Calculations on the reaction N-H* + Ru(acac)3 → N-Ru(acac)2* + Hacac (Ru(acac)3 = tris(acetylacetonato)ruthenium) at a full inhibitor layer of acetic acid (bound by AcOH + NH2* → C2H3O2* + NH3; 4.3 per nm²) on amorphous Si3N4 with surface densities of 4.3 NH2 and 4.3 NH per nm² (A = 1.16 nm², P = 10 Pa) with transition-state theory on r2SCAN+rVV10 (remark: not checked against measurements; from a constrained structure, not a true saddle; its edge-sharing tetrahedra may be unusually reactive; one patch of a glass that a learned potential made; the slab has a lower form; with estimated vibrations) yield a log10 γ (γ = reaction probability per collision) at 250 °C of -35.9.